DFT results

When La4In3GaO12 (space group P-1) is calculated with HSE06, the LaInO3–LaGaO3 mixing energy (Pnma endmembers as reference) is 16.09 meV atom⁻¹.